Calculated properties

Formula & Case & Functional & Remark & log10 k_fwd (k_fwd in s⁻¹, adsorbed reactant) at 250 °C \\
\hline
a-SiO₂ (4.1 OH/nm²) & reaction O-[C3H9Si]* + ZnEt2 → O-ZnEt* + [C3H9Si]Et (ZnEt2 = diethylzinc) at a full inhibitor layer of (dimethylamino)trimethylsilane (bound by SiMe3(NMe2) + H* → SiC3H9* + C2H7N; 2.8 per nm²), at a gas pressure of 10 Pa, in a 1.45 nm² simulation cell & transition-state theory on optB88-vdW//r²SCAN+rVV10 & not checked against measurements; one patch of a glass that a learned potential made; the slab has a lower form; with estimated vibrations & -9.5 \\